{"formula": "strontium lutetium oxide (SrLu2O4)", "sg": "Cmcm", "xc": "PBEsol, Reuss's bound at 300 K", "Reuss bulk modulus at 300 K by PBEsol [GPa]": 130.6}